Calculated properties

Task: estimate the DFT (r2SCAN) result for NaSrMg (Imma).
Answer: modulus of elasticity in shear 10 GPa and elastic modulus (E) 24 GPa

Q: What does r2SCAN+rVV10 give for CaCo2O4 (#11)?
A: The modulus of elasticity in shear is 78 GPa and the elastic modulus (E) is 203 GPa.

Task: estimate the DFT (r2SCAN) result for CuInP4 (#22).
Answer: modulus of elasticity in shear 39 GPa and elastic modulus (E) 97 GPa

Q: What does DFT (r2SCAN) give for chalcopyrite N2NaP (#122)?
A: The modulus of elasticity in shear is 93 GPa and the elastic modulus (E) is 228 GPa.

Task: estimate the r2SCAN+rVV10 result for hexagonal GeSb2Te4.
Answer: modulus of elasticity in shear 24 GPa and elastic modulus (E) 59 GPa

Q: What does DFT (r2SCAN) give for BeCa2Si3 (#191)?
A: The modulus of elasticity in shear is 56 GPa and the elastic modulus (E) is 133 GPa.

Task: estimate the DFT (r2SCAN) result for Ge3Ir4LaP9 (#146).
Answer: modulus of elasticity in shear 121 GPa and elastic modulus (E) 293 GPa

Task: estimate the r2SCAN+rVV10 result for Sb2SiTa5 (#140).
Answer: modulus of elasticity in shear 98 GPa and elastic modulus (E) 254 GPa

Q: What does r2SCAN+rVV10 give for Ag2CuO4P (#1)?
A: The modulus of elasticity in shear is 23 GPa and the elastic modulus (E) is 64 GPa.

Task: estimate the DFT (PBEsol) result for PS2Sc4Si (#139).
Answer: modulus of elasticity in shear 64 GPa and elastic modulus (E) 159 GPa

Q: What does r2SCAN+rVV10 give for K2TeS2 (Cmc21)?
A: The modulus of elasticity in shear is 13 GPa and the elastic modulus (E) is 33 GPa.

Q: What does r2SCAN+U give for MnO4Ti (#26)?
A: The modulus of elasticity in shear is 70 GPa and the elastic modulus (E) is 178 GPa.

Task: estimate the DFT (r2SCAN) result for B2C2LiNa (#194).
Answer: modulus of elasticity in shear 127 GPa and elastic modulus (E) 298 GPa

Task: estimate the DFT (PBEsol) result for GeTi2 (#139).
Answer: modulus of elasticity in shear 60 GPa and elastic modulus (E) 157 GPa

Q: What does DFT (r2SCAN) give for FeGe3Mn4N8 (#81)?
A: The modulus of elasticity in shear is 66 GPa and the elastic modulus (E) is 175 GPa.

Task: estimate the r2SCAN+rVV10 result for AsGe5Te4 (#139).
Answer: modulus of elasticity in shear 23 GPa and elastic modulus (E) 59 GPa